Calculated properties

Sc3NiCu2 in Cmmm by EV93 => density of states within about 0.4 eV of the Fermi energy 0.733 states/eV per atom
ZrTeS4, sheet by TM => valence band maximum below the vacuum level 6.07 eV
gold (Au) in Im-3m by rev-vdW-DF2 => density of states within about 0.4 eV of the Fermi energy 0.283 states/eV per atom
AlInSr3Si2 in Imm2, (010)-oriented surface, 7.2 Å thick film by HSE12s (remark: doubtful) => density of states within about 0.2 eV of the Fermi energy 0.509 states/eV per atom